Calculated properties

gaseous HfF(NMe2)2, name: bis(dimethylamido)fluorohafnium by ωB97X-D3(BJ) => ZPE 4.497 eV
gaseous TeOF2, name: difluorooxotellurium by ωB97X-D3(BJ) => ZPE 0.188 eV
gaseous ZnH(NMe2)⁺, doublet, cation of: (dimethylamido)hydridozinc by ωB97X-D3(BJ) => ZPE 2.368 eV
gaseous Hf(NMe2)3(OEt)⁺, doublet, cation of: tris(dimethylamido)(ethoxo)hafnium by ωB97X-D3(BJ) => ZPE 8.589 eV
gaseous Ru(C2H4), name: (ethylene)ruthenium by ωB97X-D3(BJ) => ZPE 1.430 eV, lowest vibrational frequency in the harmonic approximation 490 1/cm, highest harmonic vibrational frequency 3174 1/cm
gaseous Ru(CO)3(NH3)⁻, doublet, anion of: amminetricarbonylruthenium by ωB97X-D3(BJ) => ZPE 1.669 eV
gaseous WI6, name: tungsten hexaiodide by ωB97X-D3(BJ) (remark: the neutral has a lower form) => ZPE 0.095 eV, highest harmonic vibrational frequency 200 1/cm
gaseous SnH3(SMe)⁻, doublet, anion of: trihydrido(methanethiolato)tin by ωB97X-D3(BJ) => ZPE 1.521 eV
gaseous HfCl4(OMe2)⁺, doublet, cation of: tetrachloro(dimethyl ether)hafnium by ωB97X-D3(BJ) => ZPE 2.375 eV
gaseous MgH(iPr), name: hydrido(isopropyl)magnesium by ωB97X-D3(BJ) => ZPE 2.650 eV
gaseous MoOCl(OH), name: chloro(hydroxo)oxomolybdenum by ωB97X-D3(BJ) => ZPE 0.460 eV, lowest vibrational frequency in the harmonic approximation 109 1/cm, highest harmonic vibrational frequency 3942 1/cm
gaseous GeMe2F⁻, singlet, anion of: fluorodimethylgermanium by ωB97X-D3(BJ) => ZPE 1.978 eV
gaseous W(O)Me⁺, triplet, cation of: methyloxotungsten by ωB97X-D3(BJ) => ZPE 1.028 eV, highest harmonic vibrational frequency 3157 1/cm
gaseous OSiMe3⁻, singlet, anion of: trimethylsiloxyl radical by ωB97X-D3(BJ) => ZPE 3.062 eV
gaseous WH5⁻, triplet, anion of: tungsten pentahydride by ωB97X-D3(BJ) => ZPE 0.734 eV, highest harmonic vibrational frequency 1923 1/cm
gaseous ZnEt(nBu), name: butyl(ethyl)zinc by ωB97X-D3(BJ) => ZPE 5.086 eV